Within GFN1-xTB (tight binding), Ni$_2$Co$_3$Si$_{10}$ (Immm, #71) (remark: without LO-TO splitting) is found to have a highest zone-center phonon frequency of 379 cm-1.